crystal  symmetry  case  method  cell volume per atom [Å³/atom]
Ag7Co  I4/mmm, #139  -  r2SCAN meta-GGA  16.7
ScB3N4  P-43m  P-42m order  DFT (PBEsol)  7.7